| Crystal | Space group | System | Method | Result |
|---|---|---|---|---|
| RbAg2AuS2 | C2/m | -1.6% biaxial strain in the (010) plane | HSE06 hybrid DFT | theoretical Eg 2.52 eV |
| TlNaCdO2 | #12 | - | DFT (PBEsol) | atomic volume 17.8 A^3/atom |
| Ti2Zn2C | #166 | - | r2SCAN meta-GGA | ρλ along the c-axis 29.81 10⁻¹⁶ Ω m² |
| Ce4Mn4SiGe3 | I4mm | at 15 GPa | DFT (PBEsol) | atomic volume 16.4 A^3/atom |